Simulation summary

[r2SCAN+rVV10] bare Al(111) slab, surface Al atom (bonded to 6 Al, and to C of the adsorbate; 0.6 Å above the adsorbate-free surface's top heavy atom; one of 2 alike) beside the adsorbed product of the step AlMe2* → AlMe* + Me* (earlier: AlMe3 monomer dissociates at its bond to Me), adsorption density 0.91 nm⁻² (remark: the product may have lower forms): lower end of the Al–Al bond-length range = 2.87 angstrom, longest Al–Al bond length = 2.91 angstrom, distance from surface Al to the bonded C atom of the adsorbate = 2.01 angstrom